r2SCAN+rVV10 gives C7H4Cl2O in P21/c a mean Bader charge (C) of 0.18 e, a mean Bader charge (H) of 0.10 e, a mean Bader charge (O) of -1.17 e and a mean Bader charge (Cl) of -0.22 e.

r2SCAN+rVV10 gives triclinic C$_8$H$_9$N$_3$O$_2$ in P$\bar{1}$, no. 2 an electron mass (at 7° from a) of 4.0 m_e, an electron mass (at 15° from b) of 22 m_e and an electron mass (at 14° from the normal to the ab plane) of 32 m_e.

r2SCAN+rVV10 gives monoclinic Sr$_6$SbP$_2$I$_3$ in C2/m, no. 12 an energy above hull of 10 meV/atom, a cohesive energy of 3.80 eV/atom, a density of 4.21 g/cm³ and a formation energy with spin-orbit coupling of -1.632 eV/atom.

r²SCAN predicts that triclinic ZnGa$_3$Al$_2$ in P$\bar{1}$, no. 2 has an elastic constant (C45) of 0.9 GPa, an elastic constant (C46) of 0.3 GPa and an elastic constant (C56) of 7.7 GPa.

r²SCAN predicts that Ta2W3Mo4 in P-3m1 (remark: metallic, and in good metals electrons carry most of the heat) has an electronic thermal conductivity by Wiedemann Franz at 300 K of 110 W/(m K), a bulk over shear modulus of 2.19, a longitudinal sound speed of 5.47 km/s, a transverse sound speed of 2.92 km/s, a mean sound speed of 3.26 km/s, a Debye temperature of 384 K and a minimum lattice thermal conductivity of 0.98 W/(m K).

r2SCAN+rVV10 gives triclinic C$_8$H$_6$BrCl$_3$O in P$\bar{1}$, no. 2 an electron density of states mass of 2.5 m_e, an effective density of conduction states at 300 K of 9.9e+19 per cm³, a distance to the next conduction band of 0.07 eV, a hole mass of 5.7 m_e, a hole density of states mass of 6.1 m_e and an effective density of valence states at 300 K of 3.8e+20 per cm³.

r²SCAN predicts that trigonal LaGa(PO$_4$)$_2$ in P$\bar{3}$, no. 147 has an elastic constant (C15) of 2.0 GPa.

r2SCAN+U predicts that Ac4MgCr3O12 in P-1 has a magnetisation of 0.095 T.

r²SCAN predicts that orthorhombic CsSi$_3$O$_6$(OH) in P2$_1$2$_1$2$_1$, no. 19 has an electron mass (along c) of 0.48 m_e, an electron mass (along b) of 0.50 m_e and an electron mass (along a) of 0.50 m_e.

HSE gives BaSc(AsO4)2 in C2/m a sizes of the largest moments within atomic spheres (O) of 0.41 μB.

r2SCAN+rVV10 predicts that orthorhombic BaCeCuTeSe$_2$ in Cmcm, no. 63 has a volume of 30 Å³ per atom.

r²SCAN gives Mg6AgSn in P-6m2 a width of hyperbolic range of 0.00 eV and a mean interband ε2 from 800 to 2500 nm of 70.

r2SCAN with spin–orbit coupling gives C20H12FeN8Pd in P-1 a valence spin splitting of 0.00 meV, a valence spin splitting coefficient α of 0.00 eV Å, a conduction spin splitting of 0.00 meV and a conduction spin splitting coefficient α of 0.00 eV Å.

r²SCAN gives monoclinic ZrPO$_4$ in Cm, no. 8 a volume of 14 Å³ per atom.

r²SCAN predicts that tetragonal Y$_4$PS$_3$ in I4/mmm, no. 139 has a permittivity at 633 nm (ε1) of -3.8 and a permittivity at 633 nm (ε2) of 1.3.

r²SCAN predicts that orthorhombic LaMo$_2$B$_6$ in Immm, no. 71 has an elastic constant (C11) of 408 GPa, an elastic constant (C12) of 169 GPa, an elastic constant (C13) of 84.7 GPa, an elastic constant (C22) of 381 GPa, an elastic constant (C23) of 188 GPa and an elastic constant (C33) of 463 GPa.

r²SCAN gives PdCuZn2 in P4/mmm a volume of 13 Å³ per atom.

r²SCAN predicts that La3Ga2Ge2 in C2/m has a states at the Fermi level per eV per atom of its element (La 5d) of 0.76, a states at the Fermi level per eV per atom of its element (La 4f) of 0.080, a states at the Fermi level per eV per atom of its element (Ga 4s) of 0.016, a states at the Fermi level per eV per atom of its element (Ga 4p) of 0.25, a states at the Fermi level per eV per atom of its element (Ge 4s) of 0.006 and a states at the Fermi level per eV per atom of its element (Ge 4p) of 0.26.

r2SCAN+rVV10 gives rhombohedral BaMo$_6$Te$_8$ in R$\bar{3}$, no. 148 a mean Bader basin volume (Ba) of 27.1 Å³, a mean Bader basin volume (Mo) of 15.6 Å³ and a mean Bader basin volume (Te) of 34.1 Å³.

r²SCAN predicts that K2PbBe2F8 in R-3m has an elastic constant (C11) of 75.1 GPa, an elastic constant (C12) of 39.8 GPa, an elastic constant (C13) of 30.7 GPa, an elastic constant (C33) of 94.0 GPa, an elastic constant (C44) of 24.1 GPa and an elastic constant (C14) of -1.5 GPa.

r²SCAN gives NaDyS2 in R-3m a shear modulus of 33.9 GPa, a Young's modulus of 83.0 GPa, a Poisson ratio of 0.22, a density of 4.59 g/cm³, a hydrostatic bulk modulus of 48.6 GPa and a universal anisotropy index of 0.41.

r²SCAN predicts that Mg2ZnSb2 in P3m1 has a nearest neighbours (Zn–Sb) of 2.76 Å and a nearest neighbours (Mg–Sb) of 2.78 Å.

r²SCAN predicts that tetragonal La$_2$Ir$_4$Sn$_3$Sb in P$\bar{4}$m2, no. 115 has a resistivity times mean free path along worst axis of 123 ×10⁻¹⁶ Ω m².

r²SCAN predicts that cubic Zn$_2$Pt$_2$O$_7$ in Fd$\bar{3}$m, no. 227 has a colour CIELAB (L*) of 43, a colour CIELAB (a*) of 5, a colour CIELAB (b*) of -9 and a colour CIELAB (C*) of 11.

r²SCAN gives 119Sn Mössbauer spectroscopy of orthorhombic La$_5$Sn$_4$ in Pnma, no. 62 a mean isomer shift against CaSnO3 or SnO2 of 1.91 mm/s.

r²SCAN predicts that orthorhombic BaBr$_2$·H$_2$O in Pnma, no. 62 has an electron density of states mass of 0.36 m_e, an effective density of conduction states at 300 K of 5.4e+18 per cm³, a distance to the next conduction band of 0.07 eV, a hole mass of 1.9 m_e, a hole density of states mass of 2.0 m_e and an effective density of valence states at 300 K of 7.1e+19 per cm³.

r²SCAN gives tetragonal Ca$_4$RhP in P4/mmm, no. 123 a volume of 27 Å³ per atom.

r2SCAN+U+rVV10 predicts that rhombohedral Cs$_3$Tl$_3$VBr$_8$ in R$\bar{3}$m, no. 166 has a largest spin moment within a sphere of 2.64 μB.

r²SCAN gives MgPdPt in P63/mmc an interband ε2 (0.5 eV) of 66, an interband ε2 (0.75 eV) of 46, an interband ε2 (1 eV) of 38, an interband ε2 (1.25 eV) of 26, an interband ε2 (1.5 eV) of 19 and an interband ε2 (2 eV) of 19.

r²SCAN predicts that monoclinic CsAlH$_5$As$_3$O$_{12}$ in Cc, no. 9 has an electrons per atom (filled shells, Cs 5p) of 6.0, a band centre from the valence band top (filled shells, Cs 5p) of -5.50 eV, an electrons per atom (filled shells, Al 3p) of 0.7, a band centre from the valence band top (filled shells, Al 3p) of -4.26 eV, an electrons per atom (filled shells, H 1s) of 0.3 and a band centre from the valence band top (filled shells, H 1s) of -6.63 eV.

r²SCAN predicts that monoclinic Hf$_3$Pd$_2$Si$_4$ in C2/m, no. 12 has a reflectance (450 nm) of 48 %, a reflectance (550 nm) of 50 %, a reflectance (633 nm) of 52 % and a reflectance (650 nm) of 53 %.

r²SCAN predicts that hexagonal Au$_2$HfAl in P6$_3$/mmc, no. 194 has a wavelength (dip in reflectance) of 450 nm and a reflectance (dip in reflectance) of 42 %.